Task: estimate the G0W0 with spin-orbit coupling result for rhombohedral LuBi(BO$_3$)$_2$ (R$\bar{3}$, #148).
Answer: calculated energy band gap 5.0 eV

Task: estimate the DFT (r2SCAN) result for Ba2MgNb4O9 (P4/mmm).
Answer: rigidity modulus 76 GPa and Young's modulus of elasticity 191 GPa

Q: What does r2SCAN+rVV10 give for tetragonal K$_2$Ba$_3$Hf$_2$O$_5$ClF$_5$ (P4mm, #99)?
A: The ΔE$_f$ is -3.7 eV/atom.

Q: What does DFT (r2SCAN) give for a (111)-oriented orthorhombic iron monoboride surface (Cmcm, #63) (slab: large)?
A: The adsorption energy E$_{ads}$ of H at the r2SCAN level is -0.43 eV.

Q: What does DFT (r2SCAN) give for tetragonal Sr$_5$MgP$_2$F (I4/mcm, #140)?
A: The net magnetization is 0.0 μB/atom.

Task: estimate the hybrid DFT (HSE06) result for triclinic Ag$_{16}$Sn$_7$MoSe$_8$S$_{15}$Cl (P1, #1).
Answer: calculated energy band gap 0.5 eV

Q: What does DFT (r2SCAN) give for boric oxide-I?
A: The density ρ is 2.52 g/cm3, the signed distance to the hull of all other phases (positive above) is -1284 meV per atom and the cohesive energy is 6.72 eV/atom.
In the lab, it shows a density of 2.56 g/cm³ (B2O3-I (hexagonal)) and a cohesive energy of 6.4718 eV per atom (hexagonal, 0 K).

Task: estimate the r2SCAN+rVV10 result for cubic ordered CsIn$_{0.5}$Ga$_{0.5}$F$_3$ (Fm$\bar{3}$m, #225).
Answer: rigidity modulus 16 GPa and Young's modulus of elasticity 44 GPa

Q: What does r2SCAN+rVV10 give for KBaPtBi (Ama2)?
A: The density ρ is 7.10 g/cm3, the signed distance to the hull of all other phases (positive above) is 139 meV per atom and the cohesive energy is 3.59 eV/atom.

Q: What does DFT (r2SCAN) give for a (011)-oriented orthorhombic Nd$_3$Cu$_4$Ge$_4$ surface (Immm, #71)?
A: The work function φ is 3.5 eV.

Task: estimate the hybrid DFT (HSE06) result for monoclinic Zn$_2$Au$_3$TaO$_6$ (C2/m, #12).
Answer: calculated energy band gap 1.9 eV

Q: What does DFT (r2SCAN) give for a (10$\bar{1}$1)-oriented trigonal NiCoTe$_2$ surface (P$\bar{3}$m1, #164)?
A: The work function φ is 4.7 eV.